DFT results

With r²SCAN+rVV10, we obtain for a polar o-phase (Pca21) HfO2 (011) film with 8 layers of metal ions and vacuum on both sides (polar axis c, with 2 × (F⁻ added on the positive face and O replaced by F on the negative face) per 37 Å² cell) (remark: not checked against measurements; it may have no barrier to the lower form; only metastable) a mean bond length of F bound to 2 cations (at the polarization's negative face) of 2.19 Å, a mean Bader charge of F bound to 2 cations (at the polarization's negative face) of -0.78 e, a mean bond length of F bound to 3 cations (at the polarization's negative face) of 2.32 Å, a mean Bader charge of F bound to 3 cations (at the polarization's negative face) of -0.81 e, a mean bond length of O bound to 2 cations (at the polarization's negative face) of 1.99 Å and a mean Bader charge of O bound to 2 cations (at the polarization's negative face) of -1.25 e.